Computed values

[DFT-HSE06] Hg2Mg2Se3Te in P-4m2, no. 115, (100) plane strained biaxially by +0.8%: calculated bandgap = 0.92 eV